With DFT (PBEsol), we obtain for orthorhombic Sc2Co2Al in Immm, orthorhombic a DOS near E_F (about ±0.2 eV) of 0.808 states/eV per atom, a modulus of rigidity (Hill average) of 41.73 GPa, a VRH Young's modulus of 112.7 GPa, a ν_H of 0.350, a longitudinal wave speed c_L in a polycrystal of 5.965 km/s and a speed of sound (shear waves, polycrystal) of 2.867 km/s.
Calculations on trigonal RuRh2Al3 in P-3m1, trigonal with mBEEF yield a DOS near E_F (about ±0.2 eV) of 0.186 states/eV per atom.
With optPBE-vdW, we obtain for monoclinic Hf2Nb2B3 in C2/m, monoclinic (-1% (001) biaxial strain) a DOS near E_F (about ±0.2 eV) of 0.475 states/eV per atom.
Calculations on tetragonal TiFe3Tl2 in P4/mmm, tetragonal with r2SCAN meta-GGA (remark: doubtful) yield a DOS near E_F (about ±0.2 eV) of 0.525 states/eV per atom, a spin polarization near the Fermi level of -32.75 % and a max. atomic spin moment m_s of 3.088 μ_B.
With HSE06 hybrid DFT, we obtain for monoclinic Co2NiCu in P21/m, monoclinic a DOS near E_F (about ±0.2 eV) of 0.312 states/eV per atom, a spin polarization near the Fermi level of -34.90 % and a max. atomic spin moment m_s of 2.247 μ_B.
Calculations on rhombohedral PbSiC2 in R3m, rhombohedral with HSE06 hybrid DFT yield a DOS near E_F (about ±0.2 eV) of 0.147 states/eV per atom.
Calculations on Pd4Cu3Sn2 in C2/m (-1% biaxial strain in the (100) plane) with r2SCAN meta-GGA yield a DOS near E_F (about ±0.2 eV) of 0.269 states/eV per atom, an E(ε) − E(0) of 2.339 meV per atom and an average of the two in-plane principal stresses (tension taken as positive) of -2.365 GPa.
Calculations on trigonal Ti3NO2 in P-3m1, trigonal with r2SCAN meta-GGA yield a DOS near E_F (about ±0.2 eV) of 0.532 states/eV per atom.